DFT results

Ta4Nb7 in P-1 (-1.5% biaxial strain in the (001) plane) was studied in r2SCAN, where its average volume per atom equals 17.9 Å3/atom.
BiO2 in C2/c (+3% biaxial strain in the (100) plane) was studied in HSE06, where its calculated smallest valence-to-conduction band gap at the same k-point equals 2.230 eV and its mean in-plane stress (negative in compression) equals 4.364 GPa. Measurements on unstrained BiO2 (monoclinic, C2/c) find an optical gap of 2.0 eV (powder, UV-Vis diffuse reflectance).
Al2Se3 in Pna21 (+1.6% uniaxial strain along [100]) was studied in TPSSh, where its calculated energy gap equals 1.80 eV. In experiments on unstrained Al2Se3 (wurtzite, P63mc), the band gap is 3.1 eV (298 K).
Within r2SCAN, La2Ti2O5Se2 in I4/mmm is found to have an average volume per atom of 17.1 Å3/atom.
Within PBEsol, LaAg3O4 in Pm-3n (on the lattice of LaCu3O4) is found to have a density of states within about 0.4 eV of the Fermi energy of 0.296 states/eV per atom.
RuPt3 in P4/nmm (at 10 GPa) was studied in BEEF-vdW, where its density of states within about 0.2 eV of the Fermi energy equals 1.323 states/eV per atom.
Within PBEsol, InGa4AlAs6 in Pmm2 is found to have an enthalpy of formation of -0.30 eV atom⁻¹.
HfGe in Immm (on the lattice of TaGe) was studied in PBEsol, where its density of states within about 0.2 eV of the Fermi energy equals 0.863 states/eV per atom and its average v_F equals 4.029 10⁵ m/s.
BaReF6 in R-3m was studied in SevenNet-0 (machine-learned potential), where its enthalpy of formation equals -2.73 eV atom⁻¹.
Within r2SCAN, CoPt4Ni3Si4 in Pm (+1.5% biaxial strain in the (001) plane) is found to have an average volume per atom of 12.8 Å3/atom.
MgCuMo2O8 in P2 was studied in r2SCAN, where its average volume per atom equals 10.8 Å3/atom.
Within r2SCAN+SOC, Ba3SrFe2O9 in P-3m1 is found to have a calculated energy gap of 1.23 eV.